{"compound": "Ge3Si", "space_group": "P3m1, No. 156", "method": "rSCAN", "remark": "doubtful: it includes the strain energy of another functional's geometry", "formation energy [eV/atom]": 0.03}
{"compound": "Al3As2Sb", "space_group": "Cm, No. 8", "method": "SevenNet-0 (machine-learned potential)", "formation energy [eV/atom]": -0.38}